First-principles data

In1 Sn1 (P4/mmm) / TPSS / atomic volume: 27 Å3/atom
As2 Ba2 Ni1 Zn1 (P6̄m2) / DFT (r2SCAN) (remark: doubtful) / bulk resistivity at room temperature: 111 μΩ-cm
Ca2SeH2 (P-3m1) / DFT (PBEsol) / heat of formation: -1.1 eV per atom
Pt / DFT (r2SCAN) / bulk resistivity at room temperature: 10 μΩ-cm; vs observed: resistivity = 9.8 μΩ cm (293 K, conductivity)
Bi2O2S (P-3m1), +2% biaxial strain in the (0001) plane, other dimensions held / hybrid DFT (HSE06) (remark: without LO-TO splitting) / highest optical phonon frequency at Γ: 389 cm-1
Hf2Au3Ag (P4mm) / DFT (r2SCAN) / heat of formation: -0.5 eV per atom
Ag2 Pd1 Pt5 (Immm), +0.8% uniaxial strain along [001] / DFT (PBEsol) (remark: without LO-TO splitting) / highest optical phonon frequency at Γ: 221 cm-1
Cu2 V1 Zn3 (P4/mmm) / DFT (PBEsol) / density: 8.256 g/cm3 / average nearest-neighbor distance ⟨d_NN⟩: 2.577 Å / cell parameter a: 2.610 Å / length of lattice vector c: 11.05 Å / Zn-site bond length averaged over the 12 nearest neighbours: 2.608 Å